We ran r2SCAN meta-GGA on Mg4Au5Ga (space group P4/mmm) and found that its mean Bader basin volume (Mg) is 5.7 Å³, its mean Bader basin volume (Au) is 27.5 Å³ and its mean Bader basin volume (Ga) is 14.1 Å³.